First-principles data

## WS3 in Pm-3m, at 3 GPa
rev-vdW-DF2 results
calculated band gap: 0.0 eV

## SnGe2Si3N8 in Pm, +3.6% biaxial strain in the (001) plane, other dimensions held
GLLB-SC results
calculated band gap: 3.5 eV

## ScTiN2 in Pmmn, on the lattice of ScInN2
RPBE results
calculated band gap: 0.0 eV

## Cs2AuInBr6 in Fm-3m
HSE06+D3(BJ) results
calculated band gap: 0.0 eV